Q: What does HSE06 give for the potassium thallium oxide KTl5O3 (space group #157)?
A: The assured hole complexity factor calculated with the HSE06 hybrid functional is 5.4, the assured hole density-of-states effective mass (HSE06) is 1.92 m_e, the HSE06 Fermi surface complexity factor for electrons is 1.3, the effective mass m* of electrons along the axis of smallest mass from the HSE06 hybrid functional is 0.17 m_e, the HSE06 electron effective mass along the heaviest direction is 0.34 m_e and the smallest HSE06 direct gap between the first and second conduction bands near the band edge is 0.78 eV.

Q: What does HSE06 give for chalcopyrite zinc tin phosphide (space group #122)?
A: The assured hole complexity factor calculated with the HSE06 hybrid functional is 1.9, the assured hole density-of-states effective mass (HSE06) is 0.76 m_e, the HSE06 Fermi surface complexity factor for electrons is 0.9, the effective mass m* of electrons along the axis of smallest mass from the HSE06 hybrid functional is 0.12 m_e, the HSE06 electron effective mass along the heaviest direction is 0.12 m_e and the smallest HSE06 direct gap between the first and second conduction bands near the band edge is 0.25 eV.